## bare RuAl(110), surface Al atom (bonded to 6 Ru and 3 Al, and to F of the adsorbate; level with the adsorbate-free surface's top heavy atom; one of 3 alike) beside reacted SF4 (split into FS (on Ru), F (on Al) and 2 × F (on Al and Ru)), coverage 1.00 per nm²
PBEsol ΔSCF on r2SCAN+rVV10 geometries results
remark: its lab check passed, but had no case like this; other products may be lower
EB(Al 2p3/2) − EB(substrate Al 2p3/2): 0.91 eV

## clean α-Al2O3(0001), Al atom (bonded to 2 C and Cl, and to 3 O of the surface) of intact adsorbed AlMe2Cl, adsorbed at an areal density of 0.73/nm²
HSE06 ΔSCF on r2SCAN+rVV10 geometries results
remark: its lab check passed, but had no case like this
EB(Al 2p3/2) − EB(substrate Al 2p3/2): 1.44 eV

## AlN (10-10) face with all top aluminum sites singly occupied by NH2 and all top nitrogen sites singly occupied by hydrogen, Al atom (in AlCl2; bonded to 2 Cl, and to 2 N of the surface) of the adsorbed product of the step N-H* + AlCl3 → N-AlCl2* + HCl, adsorbed at an areal density of 1.08/nm²
PBEsol ΔSCF on r2SCAN+rVV10 geometries results
remark: its lab check passed, but had no case like this; the product may have lower forms
EB(Al 2p3/2) − EB(substrate Al 2p3/2): 1.39 eV

## bare NiAl(110), surface Al atom (bonded to 6 Ni and 3 Al, and to O of the adsorbate; 0.2 Å above the adsorbate-free surface's top heavy atom; one of 2 alike) beside intact adsorbed Si(OEt)4, coverage 1.08 per nm²
r2SCAN ΔSCF on r2SCAN+rVV10 geometries results
remark: its lab check passed, but had no case like this; partly dissociated, with a bond stretched by over 18%
EB(Al 2p3/2) − EB(substrate Al 2p3/2): 0.36 eV
Al 2p3/2 core-level shift excluding final-state screening, relative to the same line of the substrate: 0.34 eV
final-state (screening) contribution to the Al 2p3/2 binding energy shift from the substrate line: 0.02 eV

## bare Cu(111), Al atom (bonded to 3 C, and to 3 Cu of the surface) of intact adsorbed AlEt3, coverage 1.14 per nm²
PBEsol ΔSCF on r2SCAN+rVV10 geometries results
remark: not checked against measurements
core-level Al 2p3/2 binding-energy shift (relative to Al bonded to 3 C in gaseous AlEt3, after adding the adsorbate-free surface's work function): -1.71 eV

## α-cristobalite SiO2(101) slab with single (Q3) silanols at a coverage of 4.9 nm⁻², Al atom (in AlCl3; bonded to 3 Cl, and to O of the surface; one of 2 alike) of reacted Al2Cl6 (split into 2 × AlCl3 (on O)), adsorbed at an areal density of 0.61/nm²
PBEsol ΔSCF on r2SCAN+rVV10 geometries results
remark: not checked against measurements; other products may be lower
Al 2p3/2 chemical shift referenced to the aluminum atom bonded to 4 Cl in the free Al2Cl6 molecule: -1.83 eV